Simulation summary

Li3CuS8 [R-3] was studied in DFT-r2SCAN, where its resistivity × mean free path (ρλ) equals 17.5 10⁻¹⁶ Ω m², its (ρλ)_min (best transport axis) equals 17.4 10⁻¹⁶ Ω m², its highest ρλ among the transport axes equals 17.5 10⁻¹⁶ Ω m² and its current spin polarization P (majority minus minority) equals 0.00 %. ScAsO4 [Cmmm, #65] (temperature: 300, mass of: As, mass: 121.8) was studied in Boltzmann equation in r²SCAN, with As's mass set to 121.8, where its share of κ_lat due to interband phonon tunnelling at 300 K (r2SCAN, Boltzmann equation, mass substitution on one element) equals 2.43 %, its 4-phonon to total scattering rate ratio τ_4ph⁻¹/τ_tot⁻¹ for heat-carrying modes with one element's mass rescaled (phonon BTE, r2SCAN, 300 K) equals 5.2 %, its phonon mean free path at 50% cumulative lattice thermal conductivity at 300 K (BTE, r2SCAN, one element's mass changed) equals 31.9 nm, its lattice thermal conductivity along the a axis at 300 K from the Boltzmann transport equation in r2SCAN with the atomic mass of one element changed equals 11.18 W/m-K, its κ_L along b at 300 K (r2SCAN, phonon BTE, modified mass for one element) equals 18.90 W/m-K and its κ_ph ∥ c (300 K, phonon BTE, DFT-r2SCAN, modified mass for one element) equals 28.48 W/m-K. Ta4WRu [Cmmm] (start: PBEsol) was studied in G0W0 from PBEsol, where its inelastic mean free path λ for electrons at 2 eV from one-shot GW with a PBEsol starting point equals 5.0 nm, its quasihole lifetime at 2 eV from one-shot GW on top of PBEsol equals 7.3 fs, its hole λ_inel (2 eV, G₀W₀ on PBEsol) equals 2.1 nm and its inelastic mean free path λ for electrons at 5 eV from one-shot GW with a PBEsol starting point equals 0.9 nm. ZrV(BO3)2 [R-3, #148] was studied in DFT-r2SCAN, where its average volume per atom equals 10 A^3/atom. Within r²SCAN+U, with HSE06's ε∞, columbite-type NiNb2O6 is found to have a highest Γ-point phonon frequency including LO–TO splitting of 885 cm^-1. BaGa12O19 [P63mc, #186] was studied in DFT-r2SCAN, where its rigidity modulus equals 87 GPa and its modulus of elasticity equals 226 GPa. Ga2GeO5 [Pnnm, #58] was studied in Boltzmann equation in the hybrid HSE06, where its relative coherence contribution to the lattice thermal conductivity at 300 K (BTE, HSE06) equals 13.94 %, its HSE06 anisotropy ratio (max/min) of the lattice thermal conductivity at 300 K equals 1.7, its phonon thermal conductivity κ_ph at 300 K in the direction of poorest heat conduction, calculated with HSE06 equals 3.07 W/m-K, its mean phonon Γ/ω (HSE06, 300 K) equals 3.2 % and its orientationally averaged κ_ph at T = 300 K from the BTE with HSE06 force constants equals 4.18 W/m-K. Within DFT-HSE06, BeSiP2 [Pca21, #29] is found to have a computed E_g (direct) of 2.10 eV. Within r²SCAN+rVV10, the (001) surface of Sn2SbAs3 [I4/mmm] is found to have an electron work function of 4.4 eV. Within DFT-HSE06, K2BaAs6 [Pa-3, #205] is found to have a computed band gap E_g of 0.7 eV. Within DFT-r2SCAN, Na7SrMgPd [P4mm, #99] is found to have an E_f of -0.1 eV/atom. Within evGW0 from r²SCAN, Rb2Sn2O3 [I213, #199] is found to have an evGW0 direct band gap of 3.00 eV. Within DFT-r2SCAN, the (11-20) face of ordered Ga0.5Al0.5N [R3m, #160] is found to have a VBM depth below vacuum of 5.8 eV. NiSi3P4 [I-42m] was studied in DD-RSH-CAM, where its computed DD-RSH-CAM minimum direct gap minus fundamental gap equals 0.10 eV. Within DFT-r2SCAN, V3NiB5 [Cmcm, #63] is found to have an average volume per atom of 8 A^3/atom. Cr3CN2 [P4/mmm, #123] was studied in DFT-r2SCAN, where its B_0 equals 196 GPa. Within r²SCAN+rVV10, GeSiSe2 [P21/m] is found to have a ρ_calc of 4.23 g/cm3, a decomposition energy ΔE_d (compound minus competing phases) of 114 meV per atom, a cohesive energy per atom of 3.83 eV/atom and a DOS at E_F of 0.02 per eV per atom. Within DFT-r2SCAN, GeSi11C12 [P-4m2, #115] is found to have a computed band gap E_g of 1.6 eV. Within r²SCAN+rVV10, HgInAlSe4 [I-4] is found to have a lattice thermal conductivity along the a axis at 300 K from the Boltzmann transport equation with r2SCAN of 1.77 W/m-K, a κ_L along b at 300 K (r2SCAN, phonon BTE) of 1.77 W/m-K, a phonon thermal conductivity along the c axis at 300 K from r2SCAN Boltzmann transport calculations of 1.70 W/m-K, a MFP below which phonons contribute 50% of κ_lat at 300 K (r²SCAN, BTE) of 69.7 nm, a directionally averaged lattice thermal conductivity κ_l at 300 K for a monoisotopic composition (Peierls–Boltzmann equation, r2SCAN) of 1.76 W/m-K and a four-phonon scattering rate of heat-carrying phonons normalized to their total rate at 300 K (Boltzmann equation, r2SCAN functional) of 17.1 %. CaRhIn2 [Cmcm, #63] was studied in r²SCAN, from the optical spectrum, where its intraband plasma frequency equals 4.74 eV. Within r²SCAN+rVV10, the (100) surface of RhTe2 [Pa-3] is found to have an E_surf of 0.7 J/m². MoN [P63/mmc, #194] was studied in DFT-r2SCAN, where its ρ_calc equals 9.14 g/cm3, its decomposition energy ΔE_d (compound minus competing phases) equals 47 meV per atom, its cohesive energy per atom equals 5.71 eV/atom and its DOS at E_F equals 0.34 per eV per atom. In experiments on MoN (hexagonal), the density is 9.18 g/cm³ (theoretical (full) density). Ca3YO4 [I4/mmm] was studied in DFT-HSE06, where its computed band gap E_g equals 0.0 eV. BaGa2SnO6 [P63/m] was studied in DFT-HSE06, where its E_f equals -2.1 eV/atom.